hybrid DFT (HSE06) run on monoclinic HfO2 (P2_1/c, No. 14), C-for-O substitution next to a Zr-for-Hf substitution, charge +1, spin 1/2, on the O site with 3 Hf at a mean 2.08 Å, about C1 symmetry, nucleus: Zr with 6 O at 2.08 to 2.22 Å and 1 C at 2.14 Å, part of the defect, 2.14 Å from the atom with the most spin finished: Nf↑ − Nf↓ in the atom's PAW sphere = 0.001 electrons